First-principles data

N12 run on ZnPtSr2 in P21/m, no. 11, (100) facet, 17.3 Å thick layer finished: WF = 2.70 eV
PBEsol run on PdZr2H2 in I4/mmm, no. 139, (100) facet, 6.3 Å thick layer finished: WF = 4.07 eV
r2SCAN run on NbTiGe2Si2 in C2, no. 5, (100) facet, 4.3 Å thick layer finished: WF = 4.36 eV
r2SCAN run on Sc3AsSe2 in C2/m, no. 12, (010) facet, 5.7 Å thick layer finished: WF = 3.47 eV
PBEsol+U run on GdSi in Pnma, no. 62, (010) facet, 3.8 Å thick layer finished: WF = 3.05 eV
HISS run on Al4Ti2Hf in I4/mmm, no. 139, (101) facet, 4.1 Å thick layer finished: WF = 4.38 eV
GAM run on InPdSr in P-62m, no. 189, (10-10) facet, 6.5 Å thick layer finished: WF = 2.67 eV
r2SCAN run on Cu4ScLa in P6/mmm, no. 191, (10-10) facet, 7.3 Å thick layer finished: WF = 3.80 eV
HSE06 run on Ga3Co2La3 in C2/m, no. 12, (010) facet, 4.4 Å thick layer finished: WF = 2.59 eV
r2SCAN+rVV10 run on PbRu2O6 in P-31m, (10-11) surface, 13.4 Å film finished: WF = 5.76 eV
r2SCAN run on Ba2GaSn6 in Fm-3m, (110) surface, 10.8 Å film (remark: doubtful: the cell's symmetry or starting geometry may have kept it from a lower structure) finished: WF = 3.56 eV
AM05 run on CaSr2 in I4/mmm, no. 139, (110) facet, 14.5 Å thick layer finished: WF = 0.98 eV
r2SCAN run on ZrMo2SiC4 in P3m1, (11-20) surface, 6.8 Å film finished: WF = 4.02 eV
r2SCAN run on Ru5Ni3 in P3m1, (11-20) surface, 5.3 Å film (remark: doubtful) finished: WF = 4.43 eV
HSEsol run on ThSe in Pm-3m, (110) surface, 20.4 Å film finished: WF = 2.34 eV
r2SCAN run on IrGeP in Pmn21, no. 31, (100) facet, 10.1 Å thick layer finished: WF = 4.84 eV